{"compound": "ligand redistribution TaBr₅(g) + TiCl₄(g) → TaBr₄Cl(g) + TiBrCl₃(g)", "method": "ωB97X-D3(BJ)", "Ta–Cl internuclear separation for the new bond in the first-listed product [Å]": 2.31, "Ta–Cl Mayer bond order in the first product (new bond)": 1.17, "Hirshfeld partial charge on the Ta atom of the first product [e]": 0.50, "interatomic distance R(Ti-Br) of the newly created bond in the second product [Å]": 2.30, "BO_Mayer(Ti–Br) of the new bond in product 2": 1.21, "net charge on Ti in the second product from Hirshfeld population analysis [e]": 0.39}
{"compound": "the gas-phase ligand exchange Ta(N(CH3)2)5 + SiH2Cl2 → Ta(N(CH3)2)4Cl + SiH2ClN(CH3)2", "method": "ωB97X-D3(BJ)", "Ta–Cl internuclear separation for the new bond in the first-listed product [Å]": 2.46, "Ta–Cl Mayer bond order in the first product (new bond)": 0.92, "Hirshfeld partial charge on the Ta atom of the first product [e]": 0.70, "interatomic distance R(Si-N) of the newly created bond in the second product [Å]": 1.70, "BO_Mayer(Si–N) of the new bond in product 2": 1.21, "net charge on Si in the second product from Hirshfeld population analysis [e]": 0.36}
{"compound": "protolytic ligand substitution of Ta(CH₃)₃Cl₂(g) with CH₃C(O)OH(g) that produces Ta(CH₃C(O)O)(CH₃)₃Cl(g) and releases HCl(g)", "method": "ωB97X-D3(BJ)", "length of the reacting Ta–Cl bond in the first reactant [Å]": 2.33, "Mayer bond order in reactant 1 of the Ta–Cl bond involved in the reaction": 1.11, "Hirshfeld partial charge on the Ta atom of the first reactant [e]": 0.68, "length of the reacting H–O bond in the second reactant [Å]": 0.97, "Mayer bond order (MBO) of the reactive H–O bond in the second reactant": 0.95}
{"compound": "gas-phase reaction Ta(CH₃O)(CH₃)₃Cl + CH₃OH → Ta(CH₃O)₂(CH₃)₃ + HCl", "method": "ωB97X-D3(BJ)", "length of the reacting Ta–Cl bond in the first reactant [Å]": 2.37, "Mayer bond order in reactant 1 of the Ta–Cl bond involved in the reaction": 1.04, "Hirshfeld partial charge on the Ta atom of the first reactant [e]": 0.71, "length of the reacting H–O bond in the second reactant [Å]": 0.96, "Mayer bond order (MBO) of the reactive H–O bond in the second reactant": 0.98}